First-principles data

Y4CTeSe2 in P2/m | r²SCAN | plasma frequency: 2.86 eV | r.m.s. Fermi speed: 4.72 ×10⁵ m/s | ρ0λ product: 30.1 ×10⁻¹⁶ Ω m² | lowest plasma frequency ωp: 2.16 eV | ħω_p (max): 3.18 eV | product of resistivity and electron mean free path along the most favourable axis: 24.6 ×10⁻¹⁶ Ω m²